| crystal | case | theory | remark | partial charge of the attacked indium from Bader analysis [e] | leaving O Bader charge [e] |
|---|---|---|---|---|---|
| InGaZnO₄ in the amorphous state | reaction In-O + NH3 → In-NH2 + H-O of one molecule with one In-O bond, at one 2.13 Å bond picked as typical, with the attacked In bonded to 5 O, and the leaving O to 1 Ga, 2 Zn and 1 In at angles of 110°, 114° and 116° to the bond, before the molecule comes | r²SCAN+rVV10 | a learned potential made the glass | 1.93 | -1.28 |